Simulation summary

cubic iron (Fm-3m), uniaxial strain ε = +1% along [111] by GW (G0W0@PBE) => spin polarisation near the Fermi level -6.61 %
orthorhombic NiPt$_{2}$Rh$_{3}$Fe$_{2}$ (Pmm2), at the lattice parameters of Fe$_{2}$Co$_{3}$Pt$_{2}$Ni by r2SCAN-L => spin polarisation near the Fermi level -3.05 %, largest spin moment on one atom 2.805 μB
tetragonal AlCo$_{2}$Mn (P4/mmm) by mBEEF => spin polarisation near the Fermi level 40.21 %, largest spin moment on one atom 3.205 μB
orthorhombic Au$_{5}$Mo$_{3}$ (Cmmm), at the lattice parameters of Cr$_{3}$Au$_{5}$ by PBEsol => spin polarisation near the Fermi level -8.19 %, largest spin moment on one atom 0.502 μB
trigonal Ga$_{2}$Cr$_{2}$Se$_{5}$ (P-3m1) by BEEF-vdW (remark: doubtful) => spin polarisation near the Fermi level 78.64 %
CaNiO2 (P4/mmm), at 12 GPa by LDA (remark: doubtful) => spin polarisation near the Fermi level -23.11 %
tetragonal PdIr$_{3}$Ce$_{2}$Si$_{4}$ (P-4m2), under 5 GPa pressure by PBEsol => spin polarisation near the Fermi level 4.46 %, largest spin moment on one atom 0.189 μB
Rb2KRuF6 (Fm-3m) by WC => spin polarisation near the Fermi level -99.99 %, largest spin moment on one atom 0.615 μB